Simulation summary

crystal, symmetry, system, experimental value, method, remark, result
Pd5Pt5Ru2, "Pmma, orthorhombic", "superlattice, 2/2 stacking", -, r2SCAN, -, N(E) within ~0.4 eV of EF 1.442 states/eV per atom
TiVB2, "Pmc2_1, orthorhombic", "superlattice, 2/2 stacking", -, WC, -, N(E) within ~0.4 eV of EF 0.435 states/eV per atom
SrCaMgGa7, P-4m2, 2 + 2 superlattice, -, LDA, -, N(E) within ~0.4 eV of EF 0.247 states/eV per atom
Cr10SnGe, "Cmmm, orthorhombic", "superlattice, 1/1 stacking", -, r2SCAN, -, N(E) within ~0.4 eV of EF 0.618 states/eV per atom
Zr3Au2In, "P4/mmm, tetragonal", -, -, LDA, -, N(E) within ~0.4 eV of EF 0.912 states/eV per atom
L21 MnCo2Sn, -, -, "ordered moment 3.6 μB (L2_1, for Mn)", LDA, -, N(E) within ~0.4 eV of EF 0.518 states/eV per atom; spin polarization ratio near the Fermi energy 29.70 %; largest single-site spin moment (m_max) 3.163 Bohr magnetons
W2Pd4CdAu, R-3m, 2 + 2 superlattice, -, r2SCAN, -, N(E) within ~0.4 eV of EF 0.710 states/eV per atom
PtAu5, "P4/mmm, tetragonal", -, -, LDA, -, N(E) within ~0.4 eV of EF 0.406 states/eV per atom
VCr2, "Fd-3m, cubic", -, -, LDA, -, N(E) within ~0.4 eV of EF 1.229 states/eV per atom
MgZrCo2Ni2, "Imm2, orthorhombic", "superlattice, 1/1 stacking", -, HSE06, "doubtful: the cells may be in different spin or electronic states, so their differences needn't come from the stated change", N(E) within ~0.4 eV of EF 0.331 states/eV per atom; spin polarization ratio near the Fermi energy 17.91 %; largest single-site spin moment (m_max) 1.936 Bohr magnetons
MgPtGa, P63/mmc, -, -, HSE12, -, N(E) within ~0.4 eV of EF 0.237 states/eV per atom
Hf4InGaC2, "R-3m, rhombohedral", "superlattice, 1/1 stacking", -, r2SCAN+SOC, -, N(E) within ~0.4 eV of EF 0.265 states/eV per atom
ZrCuSiP, "P4/nmm, tetragonal", -, -, r2SCAN, -, N(E) within ~0.4 eV of EF 0.171 states/eV per atom
ZrRu2SiGe, "P4/mmm, tetragonal", "superlattice, 1/1 stacking", -, HSE06, "doubtful: the k-mesh, or the interpolation on it, may be too coarse", N(E) within ~0.4 eV of EF 0.293 states/eV per atom
Ta2Pd, "P4/nmm, tetragonal", -, -, TASK, -, N(E) within ~0.4 eV of EF 0.718 states/eV per atom
MgTaPtAu, P4mm, 3 + 3 superlattice, -, r2SCAN, -, N(E) within ~0.4 eV of EF 0.456 states/eV per atom
CdTiAlGa, "Pmmm, orthorhombic", "superlattice, 3/3 stacking", -, LDA, -, N(E) within ~0.4 eV of EF 0.410 states/eV per atom
Ta2NiRh, "Pmm2, orthorhombic", "superlattice, 1/1 stacking", -, vdW-DF3-opt2, -, N(E) within ~0.4 eV of EF 0.969 states/eV per atom
ZnCdS2, "P4/mmm, tetragonal", "superlattice, 1/1 stacking", -, PBEsol, -, N(E) within ~0.4 eV of EF 0.227 states/eV per atom
MnIrPt2, "P4/mmm, tetragonal", -, -, PBEsol, not the ground state, N(E) within ~0.4 eV of EF 0.886 states/eV per atom; spin polarization ratio near the Fermi energy 45.52 %; largest single-site spin moment (m_max) 3.336 Bohr magnetons; spin-orbit-induced magnetic anisotropy energy (positive for an easy axis) 1.125 meV per atom; magnetocrystalline anisotropy energy density (positive for an easy axis) 12.76 MJ/m³; M_orb for the most magnetic atomic species 0.110 Bohr magnetons
CsRbCd2Sb2, "P4mm, tetragonal", -, -, LDA+SOC, -, N(E) within ~0.4 eV of EF 0.147 states/eV per atom
half-Heusler TmPtSb, -, -, -, HSE12, "doubtful: the run may have ended in a false, metastable or unconverged electronic or spin state", N(E) within ~0.4 eV of EF 1.357 states/eV per atom; spin polarization ratio near the Fermi energy -95.49 %; largest single-site spin moment (m_max) 1.901 Bohr magnetons
AgCO3, R-3c, -, -, PBEsol, -, N(E) within ~0.4 eV of EF 0.489 states/eV per atom
TaW3, "Immm, orthorhombic", -, -, PBEsol, -, N(E) within ~0.4 eV of EF 0.399 states/eV per atom